First-principles data

- the reaction Pt(CH2CHCH2)(CH2CHCH)* → Pt(CH2CHCH2)* + CH2CHCH* on Pt(111): r²SCAN+rVV10//rev-vdW-DF2 (remark: this method puts whole depositions too far uphill) reaction energy (each species adsorbed separately) -0.11 eV
- reaction Mo(Cp)* → Mo* + (Cp)* on Mo/Si-terminated tetragonal MoSi2(110): optB88-vdW//rev-vdW-DF2 (remark: this method puts whole depositions too far uphill) reaction energy (each species adsorbed separately) 1.78 eV
- the reaction HI* → H* + I* on Ir(111) precovered with 1.9 (MeCp) per nm², 1.61 nm² cell: optB88-vdW//rev-vdW-DF2 (remark: not checked against measurements) reaction energy (each species adsorbed separately) -1.68 eV
- Si(CH3)2(CHCH2)* → Si(CH3)2* + CH2CH* on the Al/Cu-terminated η2-CuAl(001) surface, indexed with b < c < a: r²SCAN+rVV10//rev-vdW-DF2 (remark: not checked against measurements) reaction energy (each species adsorbed separately) 1.04 eV